DFT results

Calculations on the reaction O-H* + MoCl5 → O-MoCl4* + HCl at a full inhibitor layer of acetic acid (bound by AcOH + OH* → C2H3O2* + H2O; 4.1 per nm²), less one molecule per cell, on amorphous TiO2 with 4.1 OH per nm² (1.46 nm² cell) with r²SCAN+rVV10 (remark: not checked against measurements; one patch of a glass that a learned potential made) yield a reaction energy between isolated reactants and isolated products of -0.97 eV.
With rev-vdW-DF2//r²SCAN+rVV10, we obtain for the reaction H2O(g) → OH* + H* (dissociative adsorption; OH goes to the Ga adatom and H to the N rest atom) at an adatom and the nearest rest atom (bare Ga and bare N) on clean GaN(000-1) surface with gallium adatoms in a (2×2) arrangement (1.05 nm² cell) (remark: not checked against measurements) a reaction energy relative to the separated reactants of -2.84 eV.